Simulation summary

Calculations on orthorhombic Sr2ZrTiO6 in Amm2 with PBE yield an E − E(P4/mmm) of -0.23 meV/atom.

Calculations on cubic Ba2ZrTiO6 in Fm-3m with SevenNet-0 (machine-learned potential) yield an E − E(P4/mmm) of -17.55 meV/atom.